Calculated properties

Within r2SCAN meta-GGA, W-for-Si substitutional defect at the coincidence heterointerface between C54 TiSi2(001) and bcc Ta(110) (substituting for Si 2.5 Å from the interface plane, one solute atom per 1.18 nm², matched at 6:15 surface cells, rotated by 10.7°, Ta strained by 1.6% and 0.2%, with a the shortest axis and c the longest) (remark: not checked against measurements; an idealized interface, with no sites tried inside the Ta) is found to have a segregation energy from a substitutional site in bulk TiSi2 (negative if bound) of -1.92 eV.
Within RPBE, Mn substituting for Ti at the coincidence interface of C54 TiSi2(001) with Si-terminated 3C-SiC(111) (one solute atom per 0.59 nm², matched at 3:7 surface cells, rotated by 10.7°, SiC strained by 1.6% and 1%, with a the shortest axis and c the longest) (remark: not checked against measurements; an idealized interface, with no sites tried inside the SiC) is found to have a segregation energy from a substitutional site in bulk TiSi2 (negative if bound) (most stable site) of -0.65 eV.
substitutional Mn on a Si site at the C54 TiSi2(001)/Ti-terminated TiN(111) coincidence interface (in place of Si, 1.1 Å from the interface plane, 1.38 nm² per solute atom, 7:19 surface-cell supercell match, 4.2° in-plane twist, strain of -3.1% and -3.6% applied to TiN, a < b < c) was studied in r2SCAN meta-GGA (remark: not checked against measurements; an idealized interface, with no sites tried inside the TiN; may depend strongly on the coverage; the host has moments that may be an artifact; the interface was relaxed in a higher electronic state), where its segregation energy from a substitutional site in bulk TiSi2 (negative if bound) equals -0.88 eV.
Within RPBE, substitutional W on a Ti site at the C54 TiSi2(001)/Ru(0001) coincidence interface (one solute atom every 0.79 nm², ruthenium strained 2% and 1.4% to fit a 1:3 ratio of surface cells at 29.9° rotation, in the setting with a shortest and c longest) (remark: not checked against measurements; an idealized interface, with no sites tried inside the Ru) is found to have a segregation energy from a substitutional site in bulk TiSi2 (negative if bound) (most stable site) of 0.09 eV.
Within RPBE, C54 TiSi2 with Ta substituted on Ti sites at the (113) twin boundary (0.72 nm² of boundary area per solute atom, cell axes in order of increasing length a, b, c) (remark: not checked against measurements) is found to have a segregation energy from a substitutional site in bulk TiSi2 (negative if bound) (most stable site) of 0.11 eV.